| Crystal | Symmetry | Case | Functional | Remark | Result |
|---|---|---|---|---|---|
| Sc₄Sr₃O₉ | R3 | scandium-site lanthanum (site 2 of 4), on 1 of 8 sublattice sites | r2SCAN | doubtful | ΔE_sub 1.03 eV |
| Bi₆CaSr | P4/mmm | bismuth-site germanium (next to 8 Bi and 4 Sr), on 1 of 24 sublattice sites | PBEsol | doubtful | DOS within ~0.4 eV of EF 0.504 states/eV per atom |
| GaPSe₄ | P-42c | selenium-site antimony, on 1 of 32 sublattice sites | DD-RSH-CAM | - | calculated highest occupied to lowest unoccupied eigenvalue gap 1.330 eV; total magnetic moment per cell 1 μB; maximum site-projected spin moment 0.174 μB |
| Ru₆Mo | C2/m | - | r2SCAN | - | DOS within ~0.2 eV of EF 1.032 states/eV per atom |
| ScY₄S₄ | I4/m | - | r²SCAN+SOC | - | calculated electronic band gap 0.00 eV |
| L10 VIr | P4/mmm | Nb substituting for V, 1 in 16 | PBEsol | - | ΔE_sub 0.05 eV |
| γ′-Co₃Ti | - | cobalt-site iridium, on 1 of 24 sublattice sites | r2SCAN | doubtful | DOS within ~0.4 eV of EF 0.729 states/eV per atom; spin polarisation near the Fermi level -86.41 %; maximum site-projected spin moment 1.456 μB |
| V₂Zr₄C₃N₃ | P3m1 | neutral carbon vacancy (site 2 of 3), cell size N_atoms = 36 | LDA | - | DOS within ~0.4 eV of EF 0.563 states/eV per atom; total magnetic moment per cell 0.000 μB; maximum site-projected spin moment 0.000 μB |